Computed values

When neutral selenium on the indium site (Se_In) in rhombohedral In2TeSe [R-3m] (pure-element reservoirs, 28-atom supercell) is calculated with r2SCAN meta-GGA, the formation energy E_f is 1.04 eV.
When a neutral tin vacancy (V_Sn) in orthorhombic MgSn2O3 [Pmmn] (24 atoms/cell) is calculated with r²SCAN+D3(BJ), the average outward relaxation of the first-neighbor shell around the defect is 0.162 angstrom and the greatest distance moved by any host atom is 1.421 angstrom.
When a neutral nickel vacancy (V_Ni) (site 1 of 2) in rhombohedral ScNi2AsO6 [R3] (40 atoms/cell) is calculated with DFT (PBEsol), the M_tot per cell is 4 μB and the maximum local spin moment is 1.458 μB.
We ran r2SCAN meta-GGA on PtAu4Ag4 [I4/mmm] and found that its unit-cell parameter a is 8.600 angstrom, its unit-cell edge length c is 4.164 angstrom, its ρ_calc is 15.25 g/cm^3, its average nearest-neighbor distance ⟨dNN⟩ is 2.837 angstrom and its minimum interatomic distance is 2.837 angstrom.